DFT results

formula & space group & system & method & remark & atomic volume [Å³ per atom] \\
\hline
MnNiSb$_2$ & P$\bar{3}$m1, no. 164 & - & PBE & not the ground state & 18.7 \\
TaPb$_2$CGe$_2$ & P3m1, no. 156 & pressurized to 0.5 GPa & PBE & - & 22.7 \\